HSE06 hybrid DFT run on elemental silicon, Mn interstitial (Mnᵢ), charge 0, spin 3/2, about C3v symmetry, nucleus: Si with 4 Si at 2.35 to 2.36 Å, 4.5 Å from the atom with the most spin, mean of 6 alike finished: N↑ − N↓ in the atom's Voronoi cell = -0.005 electrons, local s-channel spin population (PAW-sphere projection) = -0.002 electrons
r2SCAN meta-GGA run on amorphous InGaZnO4 of low density (4.75 g/cm³), Zn atom (bonded to 4 O; to 5 O without the defect; 2.50 Å from the defect) at an O vacancy holding two H (charge 0; as two H on metals; the missing O was bonded to 2 In, 1 Ga and 1 Zn; nearest metals In at 2.0 Å, Ga at 2.3 Å, In at 2.5 Å, Zn at 2.5 Å and Zn at 3.4 Å) (remark: not checked against measurements; a learned potential made the glass; with the core hole its sign may differ) finished: initial-state contribution to the Zn 1s binding energy shift from the average over Zn atoms in the defect-free film = 0.72 eV, initial-state ΔBE(Zn 1s) vs. the same atom without the defect = 0.66 eV
ωB97X-D3(BJ) run on gaseous AlCl2(OCH2CF3)⁺, doublet, cation of: dichloro(2,2,2-trifluoroethoxo)aluminium finished: aluminum–chlorine distance (centre to ligand) = 2.032 angstrom, Al–O separation = 1.923 angstrom, θ(Cl–Al–Cl) = 140 deg, minimum Cl-Al-O angle = 102 deg, largest Cl–Al–O bond angle = 108 deg
r2SCAN meta-GGA run on amorphous In-Ga-Zn oxide (In:Ga:Zn = 2:1:1), O atom (bonded to 2 In, 1 Ga and 1 Zn; 3.82 Å from the defect) at an O vacancy holding two H (charge 0; as two H on metals; the missing O was bonded to 2 In and 2 Zn; nearest metals Zn at 2.0 Å, In at 2.1 Å, In at 2.2 Å, Zn at 2.5 Å and Zn at 3.4 Å) (remark: such values missed their lab check; a learned potential made the glass) finished: ¹⁷O quadrupole coupling constant (C_Q) = 1.83 MHz, asymmetry η_Q of the quadrupole coupling tensor = 0.41
rev-vdW-DF2 run on Ti-substituted Ir(111) (one host atom replaced in the top layer) finished: vertical position of Ti above the clean surface's outermost atoms = 0.08 angstrom, off-site displacement of Ti = 0.08 angstrom, d_min(Ti–Ir) = 2.71 angstrom, Bader charge on Ti = 1.43 e, maximum host-atom displacement = 0.04 angstrom
r2SCAN+rVV10 run on a free-standing (110) film of 11 cation layers cut from zinc blende (F-43m) GaN, indexed on a 4.5 × 4.5 × 4.5 Å cell, bare (remark: the same calculation in HSE06 missed its lab check; the k-mesh can miss a band edge) finished: average bulk-referenced IP of the two surfaces = 6.15 eV
r2SCAN meta-GGA run on amorphous 3:1:2 indium-gallium-zinc oxide, O atom (bonded to 1 In and 3 Zn; 2.54 Å from the defect) at interstitial H (charge -1; as H on metal; nearest metals Zn at 1.6 Å, In at 2.1 Å, Zn at 2.6 Å, Zn at 2.7 Å and Zn at 3.1 Å) (remark: such values missed their lab check; a learned potential made the glass; usually not the lowest form at this charge) finished: ¹⁷O quadrupole coupling constant (C_Q) = -1.67 MHz, asymmetry η_Q of the quadrupole coupling tensor = 0.79
DFT (PBEsol) run on the bcc Mo(110) / W-terminated W5Si3-type W5Si3(110) junction, listed from the bottom up, matched at 18:4 surface cells, strained by up to 2.3%, each crystal's close-packed rows turned from the last one's by 7° (remark: the same calculation in r2SCAN missed its lab check; an idealized interface) finished: adhesion work of W₅Si₃ atop Mo = 4.95 J/m2
ωB97M-V/SMD//B3LYP-D4 with 12 explicit outer waters plus a DLPNO-CCSD(T) correction found without them run on the aqueous equilibrium [Al(H2O)6]³⁺ + C3H6NO2⁻ ⇌ [Al(C3H7NO2)(OH)(H2O)4]²⁺ + H2O, ligand, in any protonation state: L-alaninate (remark: the same calculation in ωB97M-V/SMD missed its lab check; the method's mean absolute error on like measurements is 2.3 log units) finished: log10 of the stability constant at 25 °C = 6.5
HSE06 ΔSCF on r2SCAN geometries run on disilicon dinitride oxide (#36), complex of O on the N site and a vacancy on the Si sublattice (ON–VSi), charge -1, atom: O with 2 Si at 1.62 to 1.63 Å, part of the defect (remark: such values missed their lab check) finished: O 1s XPS chemical shift relative to the defect-free host = -0.28 eV
B2GP-PLYP-D3(BJ)//ωB97X-D3(BJ) run on the gas-phase dissociative ionization e⁻ + Ta(OEt) → Ta⁺ + OEt + 2 e⁻ (remark: not checked against measurements; spin-contaminated; an atom's spin-orbit lowering may be too small; a structure keeps a stray imaginary mode) finished: thermodynamic energy threshold E_thr at 0 K = 11.99 eV
transition-state theory on optB88-vdW//r2SCAN+rVV10 run on hydroxylated monoclinic ZrO2(-111), with 4.5 bridging OH per nm², H2O adsorbed on a full inhibitor layer of acetylacetone (enol) (bound by Hacac + OH* → C5H7O2* + H2O; 3.0 per nm²), 1.33 nm² cell, gas at 10 Pa (remark: r2SCAN+rVV10 missed its lab check on layers' densities and losses) finished: log10 θ_eq of the intact molecule at 250 °C, neglecting reactions = -5.5
HSE06-D3(BJ)//r2SCAN+rVV10 run on chlorinated monoclinic HfO2(-111), with 9.2 Cl per nm², ligand transfer Cl* + Al(CH3)3 → CH3* + AlCl(CH3)2, which hands CH3 to a top Hf atom (originally bonded to 4 O and 3 Cl), 1.31 nm² cell (remark: not checked against measurements; includes the strain of a crowded layer) finished: energy of adsorption before the reaction step (negative if bound) = -0.74 eV
r2SCAN meta-GGA run on D024 TiPd₃ (#194), structure optimized with r2SCAN finished: ballistic conductance per unit area across the (0001) plane = 0.251 ×10¹⁵ S/m², ballistic conductance per unit area across the (101̄0) plane = 0.177 ×10¹⁵ S/m², ballistic conductance per unit area across the (112̄0) plane = 0.179 ×10¹⁵ S/m², ballistic conductance per unit area across the (101̄1) plane = 0.193 ×10¹⁵ S/m²
DFT (PBEsol) run on Si at the coincidence interface of Ru(0001) with β-Si₃N₄(0001), one solute atom per 1.58 nm², with Si₃N₄ strained 2.6% and 2.6% to fit a 25:3 surface-cell match at 30° rotation (remark: the same calculation in r2SCAN missed its lab check; an idealized interface, with no sites tried inside the Si3N4; includes a transfer of charge that parted faces wouldn't have) finished: change in ideal work of separation per segregant atom, Rice-Wang thermodynamic model, segregant on the Si₃N₄ fracture surface (negative if embrittling) = 1.67 eV
LAK on r2SCAN geometries run on amorphous In-Zn oxide (In:Zn = 5:1), O atom (bonded to 3 In and 1 Zn; to 2 In and 1 Zn without the defect; 3.71 Å from the defect) at an O vacancy (charge 0; the missing O was bonded to 4 In; nearest metals In at 2.1 Å, In at 2.2 Å, In at 2.6 Å, In at 2.7 Å and Zn at 3.3 Å) (remark: such values missed their lab check; a learned potential made the glass; the structure isn't a minimum in HSE06) finished: ¹⁷O quadrupole coupling constant (C_Q) = 2.86 MHz